Calculated properties

formula & case & method & remark & Hf 4f7/2 BE shift from the substrate signal [eV] \\
\hline
hydroxylated monoclinic HfO2(-111), with 2.3 terminal OH and 2.3 bridging OH per nm² & surface Hf atom (bonded to 6 O, and to O of the adsorbate; 1.5 Å below the adsorbate-free surface's top heavy atom; one of 2 alike) beside intact adsorbed Hf(OiPr)4, coverage 0.57 per nm² & PBEsol ΔSCF on r2SCAN+rVV10 geometries & its lab check passed, but had no case like this; less sure for a transition metal in a compound & 0.02 \\